{"compound": "orthorhombic CuScZrS4", "space_group": "Imma, #74", "method": "r²SCAN", "volume [Å³/atom]": 20.2}
{"compound": "cubic Ni3PdH", "space_group": "Pm-3m, #221", "system": "double counting: fixed, kelvin: 600", "method": "PBEsol+DMFT at 600 K with a fixed double counting", "magnetic ions' share of the states at the poorer edge of the gap by DMFT, taken as 0 if there is no gap or a wide band sets it [%]": 0.00}
{"compound": "monoclinic Mn3Fe6Ir3Ga4", "space_group": "Cm, #8", "method": "r²SCAN", "bulk modulus [GPa]": 159}
{"compound": "ZrTc", "space_group": "Pm-3m", "method": "r²SCAN", "net magnetic moment [μB/atom]": 0.00}
{"compound": "orthorhombic TiRu3B2", "space_group": "Pmm2, #25", "method": "r²SCAN", "formation energy [eV/atom]": -0.45}
{"compound": "hexagonal MgCdZnO3", "space_group": "P61, #169", "method": "r²SCAN", "volume [Å³/atom]": 12.7}
{"compound": "CoRhBi3", "space_group": "Cmmm", "method": "r2SCAN+rVV10", "shear modulus [GPa]": 14, "Young's modulus [GPa]": 38}
{"compound": "monoclinic NbWO4", "space_group": "P21, #4", "method": "HSE", "computed band gap [eV]": 0.90}
{"compound": "tetragonal Cd2Zn3Se5", "space_group": "I-4m2, #119", "system": "light: lamp, lifetime: 1, gap: HSE06, bands: semilocal", "method": "AMSET (on r2SCAN's bands)", "mobility of electrons in the cell [cm²/(V s)]": 445.1, "mobility of holes in the cell [cm²/(V s)]": 27.4}
{"compound": "trigonal YCrSbO6", "space_group": "P-31c, #163", "method": "a test of r2SCAN+U's magnetic order (no splitting calculated)", "remark": "not an altermagnet", "mean altermagnetic splitting in HSE06 [eV]": 0.000}
{"compound": "orthorhombic BaCdAlF7", "space_group": "Cmce, #64", "method": "r²SCAN", "volume [Å³/atom]": 13.3}
{"compound": "monoclinic MgCo2O3", "space_group": "C2/m, #12", "method": "r2SCAN+U", "volume [Å³/atom]": 9.6}
{"compound": "trigonal Hf2VRu3 (10-12) surface", "space_group": "P-3m1, #164", "method": "r²SCAN", "work function [eV]": 4.32}
{"compound": "cubic ScTi3Mn4", "space_group": "Im-3m, #229", "system": "NSP calculation", "method": "r²SCAN", "bulk modulus [GPa]": 171}
{"compound": "AgCoF5", "space_group": "C2/c", "method": "r2SCAN+U", "shear modulus [GPa]": 21, "Young's modulus [GPa]": 52}
{"compound": "MnZnAl2", "space_group": "I4/mmm", "method": "r²SCAN", "density [g/cm³]": 5.12, "cohesive energy [eV/atom]": 3.19, "states at Fermi level [per eV per atom]": 0.237}
{"compound": "D019 Co3Pt", "system": "double counting: fixed, bands: pbesol, kelvin: 600", "method": "PBEsol+DMFT at 600 K with a fixed double counting, paramagnetic", "paramagnet's gap by DMFT [eV]": 0.0, "mass enhancement by DMFT": 2.31, "electronic heat capacity coefficient γ by DMFT, per formula unit [mJ/(mol K²)]": 74.9, "paramagnet's largest lasting local moment along one axis by DMFT [μB]": 0.95, "largest instantaneous local moment along one axis by DMFT [μB]": 1.69}
{"compound": "rhombohedral Ac4NiMn3O12", "space_group": "R-3, #148", "method": "r2SCAN+U", "largest atomic moment [μB]": 3.79, "magnetisation [T]": 0.61, "lead of parallel spins over the best other order [meV per magnetic atom]": 26}
{"compound": "rhombohedral Nb3Fe8Zn", "space_group": "R3m, #160", "method": "PBEsol+DMFT at 600 K with a fixed double counting, paramagnetic", "paramagnet's gap by DMFT [eV]": 0.0, "largest instantaneous local moment along one axis by DMFT [μB]": 2.65, "paramagnet's largest lasting local moment along one axis by DMFT [μB]": 2.33}
{"compound": "CuNiO3", "space_group": "Cmmm", "method": "r²SCAN", "shear modulus [GPa]": 59, "Young's modulus [GPa]": 163}
{"compound": "tetragonal Ca2NiRh5B2", "space_group": "P4/mbm, #127", "system": "double counting: fixed, bands: r2scan, kelvin: 600", "method": "r2SCAN+DMFT at 600 K with a fixed double counting, paramagnetic", "paramagnet's gap by DMFT [eV]": 0.0, "paramagnet's largest lasting local moment along one axis by DMFT [μB]": 0.37, "largest instantaneous local moment along one axis by DMFT [μB]": 1.14}
{"compound": "tetragonal ZrNb3Fe8", "space_group": "P-4m2, #115", "method": "GGA-PBEsol", "remark": "the magnetic order is undecided", "largest atomic moment [μB]": 1.26, "magnetisation [T]": 0.00, "size of the spin polarisation at Fermi level [%]": 0.00, "lead of parallel spins over the best other order [meV per magnetic atom]": -2}
{"compound": "YCoAl4", "space_group": "Cmcm", "system": "(112) surface, no spin", "method": "r²SCAN", "work function [eV]": 4.19}
{"compound": "orthorhombic W2Au3P5", "space_group": "Pmn21, #31", "method": "r2SCAN+rVV10", "density [g/cm³]": 10.35, "energy above competing phases [meV/atom]": 22, "cohesive energy [eV/atom]": 4.85, "states at Fermi level [per eV per atom]": 0.31}
{"compound": "hexagonal MoRe2Os5C2", "space_group": "P-6m2, #187", "system": "compare: mixture", "method": "GGA-PBEsol", "band gap in PBEsol [eV]": 0.00}
{"compound": "orthorhombic Mn4Ni3Al", "space_group": "Imm2, #44", "method": "r²SCAN", "volume [Å³/atom]": 12.4}
{"compound": "triclinic Ga2TaO3", "space_group": "P1, #1", "method": "r²SCAN", "formation energy [eV/atom]": -2.04}
{"compound": "monoclinic BaZr3O4N2", "space_group": "C2/m, #12", "method": "r²SCAN", "density [g/cm³]": 4.70, "energy above competing phases [meV/atom]": 185, "cohesive energy [eV/atom]": 6.82}
{"compound": "monoclinic Mg3Cd2O5", "space_group": "P21/m, #11", "method": "r²SCAN", "formation energy [eV/atom]": -2.23}
{"compound": "triclinic AgCu2PO4", "space_group": "P-1, #2", "method": "r2SCAN+rVV10", "volume [Å³/atom]": 11.6}
{"compound": "orthorhombic MnInO2(BO3)", "space_group": "Pnna, #52", "method": "r2SCAN+U", "density [g/cm³]": 5.38, "energy above competing phases [meV/atom]": 56}
{"compound": "orthorhombic ZrNbWN5", "space_group": "Pbca, #61", "method": "r²SCAN", "computed band gap [eV]": 1.13}